We ran r2SCAN on r2SCAN+rVV10 geometries on a free-standing (001) slab of polar orthorhombic (Pca21) HfO$_2$ with 6 cation layers (polar axis c, 1×2 cell, with 2 × (OH⁻ added on the positive face and H⁺ added on the negative face), doped with 1 Ce for Hf per 52 Å² cell, dopants in the outermost cation layer at the polarization's negative face) (remark: the same calculation in r2SCAN+rVV10 missed its lab check; includes a lasting rearrangement of the host with the dopants in the middle) and found that its segregation energy from the film's middle (negative if favorable) is -1.009 eV per Ce.